Computed values

r2SCAN+rVV10//rev-vdW-DF2 run on dissociation of adsorbed SiF(CH3)3 into adsorbed Si(CH3)3 and F on Ir(111) (remark: not checked against measurements) finished: ΔE_rxn (species adsorbed separately) = 0.52 eV